DFT results

Formula  Symmetry  Theory  Result
rhombohedral Cd1 Ga4 S1 Sb4 (202̄5)  R3m  r2SCAN+rVV10  surface formation energy 0.7 J m-2
orthorhombic Ge1 K2 O4 Zn1  Pca2₁  a calculation of effective masses (r2SCAN on HSE06's structure, without spin-orbit coupling)  electron effective mass for density of states calculations 0.41 m₀; density of states effective mass of holes mdh 15.77 m₀; direction-averaged hole mass 40.10 m₀; smallest vertical gap to the next band up among states near the conduction band edge 0.63 eV; effective electron mass mn* in the direction of lowest mass 0.41 m₀; electron effective mass in the heaviest direction 0.41 m₀
scheelite-type CaWO₄ (001)  -  r²SCAN  ionisation energy 7.9 eV
tetragonal Co5 Ga2 Mn1  I4/mmm  r2SCAN, from the Fermi surface  mean free-carrier plasma frequency ωpl 4.91 eV
orthorhombic Ag1 Rh1 Y1 (130)  Cmcm  r²SCAN  work function Φ 3.8 eV
tetragonal Ga2 Mg1 N4 Si1  I4̄2m  HSE06  smallest HSE06 direct gap between the first and second conduction bands near the band edge (up to 5 eV) 0.40 eV
orthorhombic As1 Te5  Cmmm  r2SCAN+rVV10  net magnetic moment μ 0.0 Bohr magnetons per atom
tetragonal Al2 Ge1 Se1 (110)  I4̄2d  HSE06, as a correction to r2SCAN+rVV10  IP (HSE06) 5.43 eV; HSE06 electron affinity of the most stable surface 3.69 eV